Calculated properties

Within LDA, the type-A CoSi<sub>2</sub>/Si interface with Pt first, 1/3 ML P in plane 0 and a doping concentration of 3 × 10²⁰ cm⁻³ is found to have an energy barrier for electrons of 0.374 eV, a work of separation of 2.84 J m⁻², a depth of the Fermi energy within the bands of the slab itself of 0.00 eV and a base-10 logarithm of the contact resistivity to p-type material of -9.07 Ω cm².